Computed values

We ran rev-vdW-DF2 on Sr2SI2 [C2/m] and found that its shear modulus (VRH average) is 10.43 GPa, its Young's modulus (Voigt–Reuss–Hill average) is 26.48 GPa and its polycrystalline Poisson's ratio ν (Hill average) is 0.270. When ordered LaAl<sub>2</sub>Sn<sub>0.5</sub>Si<sub>1.5</sub> [Amm2, #38] is calculated with PET-OMat-S (machine-learned potential) (remark: doubtful: it relaxed to a cell whose proportions differ from the given one's by over 8%), the shear modulus (VRH average) is 17.58 GPa, the Young's modulus (Voigt–Reuss–Hill average) is 48.56 GPa, the Γ-point frequency of the computational cell's topmost phonon branch is 334.8 cm-1, the mixing enthalpy with respect to I4/mmm LaAl<sub>2</sub>Si<sub>2</sub> and I4/mmm LaAl<sub>2</sub>Sn<sub>2</sub> is 24.46 meV atom⁻¹, the polycrystalline Poisson's ratio ν (Hill average) is 0.382 and the speed of sound (longitudinal, polycrystalline) is 4.443 km/s.